DFT-HSE06 predicts that Ni substituting for Fe in Fe3Te8 (R-3) (1 in 9) has a net magnetic moment of the simulation cell (spin only) of 11.81 Bohr magnetons and a largest on-site spin moment of 2.163 Bohr magnetons. MACE-MPA-0 (machine-learned potential) gives a neutral Pt vacancy in PtCu6 (R-3) (28-atom cell, Cu-rich) an energy of formation of 1.17 eV. DFT-HSE06 gives a (110) slab of Zn₄Pd₅Ta (P4/mmm, tetragonal) (film 8.0 angstroms in thickness) an electron work function of 4.34 eV. PET-MAD-S 1.6 (machine-learned potential) gives a (010) slab of Al₃Cu₇Ag₂ (Imm2, orthorhombic) (film 11.1 angstroms in thickness) a surface energy γ of 1.85 J/m2. SG4 gives a (110) film of GaRuMg (≈14 Å thick, Ga → Sn substitution at the outermost Ga sites) an electron work function of 4.26 eV. BLYP predicts that Ni₃IrSc₂ (R3̄m, rhombohedral) (remark: doubtful: it includes the strain energy of another functional's geometry) has an E_f of -0.66 eV atom⁻¹. DFT-HSE06 predicts that vanadium substituting for Mn (5-fold site) in η-trimanganese dinitride (16.7% V doping) (remark: not the ground state; doubtful) has a net magnetic moment of the simulation cell (spin only) of 17.87 Bohr magnetons and a largest on-site spin moment of 3.942 Bohr magnetons. DFT-r2SCAN gives a sheet of copper metagermanate (CuGeO₃) (C2/m, monoclinic) (1 ML) (remark: not the ground state) an electron affinity χ of 5.62 eV. DFT (LDA) gives In2BiSe4 (Imma) (remark: doubtful: it includes the strain energy of another functional's geometry) an E_f of -0.41 eV atom⁻¹. DFT-PBEsol gives a neutral v_Si center (site 5 of 6) in Pt₄MoVSi₆ (Pm, monoclinic) (relative to the pure elements, supercell of 24 atoms) an energy of formation of 3.40 eV. DFT-HSE06 gives a (110) slab of Hf₂ScCaN₄ (Imma, orthorhombic) (film 6.9 angstroms in thickness) a density of states within about 0.2 eV of the Fermi energy of 0.191 states/eV per atom. DFT-r2SCAN predicts that a (110) slab of Zn₃YCa₂ (P4/mmm, tetragonal) (film 10.1 angstroms in thickness) has a surface energy γ of 0.85 J/m2. PET-OMat-S (machine-learned potential) predicts that the (0001) surface of Mg4In3 (P63/m) (13.2 Å film) has a surface energy γ of 0.37 J/m2. MACE-MPA-0 (machine-learned potential) gives a neutral V_O center (next to 1 Ca and 1 Sn) in Sn₃CaBa₄O₁₂ (Im3̄m, cubic) (relative to the pure elements, supercell of 40 atoms) an energy of formation of -0.12 eV. PET-MAD-S 1.6 (machine-learned potential) gives Y₃Ca₃As₂PS₃ (Cm, monoclinic) an E_f of -2.08 eV atom⁻¹. r2SCAN-L gives a neutral Al_Pt center (next to 8 Al and 2 Ir) in Al₈CuPt₂Ir (C222, orthorhombic) (36-site supercell) a density of states within about 0.4 eV of the Fermi energy of 0.405 states/eV per atom. DFT-r2SCAN gives ordered W₀.₅Mo₀.₅Si (P4mm, tetragonal) a density of states within about 0.4 eV of the Fermi energy of 0.306 states/eV per atom. r2SCAN+rVV10 gives a neutral V_Mn center in InPd₆Mn (P4/mmm, tetragonal) (32-site supercell) a density of states within about 0.4 eV of the Fermi energy of 0.803 states/eV per atom, a degree of spin polarisation around EF of -8.85 %, a net magnetic moment of the simulation cell (spin only) of 15.31 Bohr magnetons and a largest on-site spin moment of 4.217 Bohr magnetons. PET-OMat-S (machine-learned potential) predicts that La6HfSc2 (Immm) has a volume of 32.1 Å³ per atom. DFT-PBEsol predicts that Y₅LaAs₆ (C2/m, monoclinic) has a lowest q = 0 optical phonon frequency ν_opt (minus sign if imaginary) of 102.2 cm-1. rev-vdW-DF2 predicts that a (101) slab of Rh₃Si (I4/mcm, tetragonal) (film 4.3 angstroms in thickness) has a density of states within about 0.2 eV of the Fermi energy of 1.430 states/eV per atom. DFT-r2SCAN gives CoMn₃ (P4/mmm, tetragonal) (remark: doubtful) a unit-cell parameter a of 3.005 Å and a c of 5.794 Å. MS1 predicts that a neutral S_Se center in SnNbS₂Se₂ (P3̄m1, trigonal) (relative to the pure elements, supercell of 24 atoms) (remark: doubtful: it includes the strain energy of another functional's geometry) has an energy of formation of -0.28 eV. DFT-HSE06 gives a neutral V_Al center in AlGaSSe₂ (Cc, monoclinic) (30-site supercell) a mean outward NN displacement Δr around the defect of -0.316 Å and a maximum host-atom displacement of 1.519 Å. r2SCAN+SOC gives Pt3Cu2 (P4/m) a density of states within about 0.4 eV of the Fermi energy of 0.862 states/eV per atom. DFT-r2SCAN gives Ti₂Hf₅C₇ (P1̄, triclinic) a unit-cell parameter a of 3.226 Å, a b lattice parameter of 7.216 Å and a c of 7.890 Å. DFT-HSE06 predicts that Si substituting for Al (site 3 of 3) in Ga3Al3As4Sb2 (P3m1) (1 in 12) has a theoretical largest Eg near the Fermi energy of 0.511 eV and a theoretical gap between the highest occupied and lowest unoccupied levels of 0.000 eV. DFT-r2SCAN predicts that a (100) slab of Hf₃Te (I4̄, tetragonal) (film 11.1 angstroms in thickness) has a density of states within about 0.2 eV of the Fermi energy of 0.802 states/eV per atom. DFT-PBEsol predicts that a (001) slab of Sn₆Fe₄Y (I4̄2m, tetragonal) (film 14.1 angstroms in thickness) (remark: doubtful) has a surface energy γ of 1.20 J/m2. r2SCAN+rVV10 predicts that the (101) surface of Ru2Co3Al5 (P4/mmm) (11.3 Å film) has a surface energy γ of 3.19 J/m2. DFT-r2SCAN predicts that HgCd₂Te₃ (Cmc2₁, orthorhombic) has a mass density of 6.321 g/cm^3, a mean NN distance of 2.840 Å, a unit-cell parameter a of 13.90 Å, a b lattice parameter of 8.027 Å, a c of 7.610 Å and a mean bond length at the Cd site for 4-fold coordination of 2.840 Å. MS-B86bl predicts that a Ni_Mg center in magnesium orthogermanate (Mg₂GeO₄) (I4₁/amd, tetragonal) (site fraction 1/8) (remark: doubtful: it includes the strain energy of another functional's geometry) has a substitutional energy of 3.64 eV.